Task: estimate the SevenNet-0 (machine-learned potential) result for Cs2K2ZnBiP in R3m, No. 160.
Answer: shear modulus (Hill average) 5.20 GPa, Young's modulus (Hill average) 13.41 GPa, highest zone-centre vibration of the computed cell 388.1 cm⁻¹, energy of mixing from Cs2K2ZnP2 and Cs2K2ZnBi2 in the R-3m structure -9.033 meV/atom, Poisson's ratio (Hill average) 0.289 and longitudinal speed of sound in a polycrystal 2.307 km/s